We ran MACE-MPA-0 (machine-learned potential) on TaC [P63/mmc] (started as NiAs type) and found that its incompressibility is 353 GPa. Experiment gives TaC (Fm-3m) a bulk modulus of 330 GPa.